[r2SCAN with HSE06's shift] amorphous Ge30Sb21Se26S23 (remark: a learned potential made the glass; this method failed a lab check: Tauc gap, between like materials): calculated Tauc gap = 0.907 eV
[r2SCAN with HSE06's shift] amorphous Al52Si48 oxide (remark: a learned potential made the glass): calculated Tauc gap = 6.21 eV, refractive index at 633 nm = 1.569
[r2SCAN with HSE06's shift] Al2O3–Y2O3 glass (76 mol% Al2O3, 24 mol% Y2O3) (remark: a learned potential made the glass): calculated Tauc gap = 5.83 eV, refractive index at 633 nm = 1.761
[r²SCAN] amorphous Co69Fe20B11 (remark: a learned potential made the glass): density = 8.336 g/cm³, mean coordination = 12.5, mean bond length = 2.473 Å, formation energy = 0.0519 eV/atom
[r2SCAN+rVV10] Si0.58La0.18Zr0.15Al0.09O1.09N0.51 glass (remark: a learned potential made the glass): density = 4.046 g/cm³, Young's modulus = 109 GPa, mean coordination of the cations = 4.90, mean bond length = 2.010 Å, formation energy = -2.60 eV/atom
[r2SCAN with HSE06's shift] Hf0.59Sc0.41O1.54N0.17 glass (remark: a learned potential made the glass): calculated Tauc gap = 4.34 eV, refractive index at 633 nm = 2.202
[r2SCAN+rVV10] amorphous Ga48Zn23In22Sn7 oxide (remark: a learned potential made the glass): density = 5.793 g/cm³, Young's modulus = 105 GPa, mean coordination of the cations = 4.76, mean bond length = 1.990 Å, formation energy = -1.85 eV/atom
[r2SCAN with HSE06's shift] Ge32Sb33S35 glass (at.%) (remark: a learned potential made the glass): refractive index at 1550 nm = 4.196